Formula	Space group	Theory	Atomic volume [Å³ per atom]
Ta2CN	No. 194	r2SCAN meta-GGA	10.9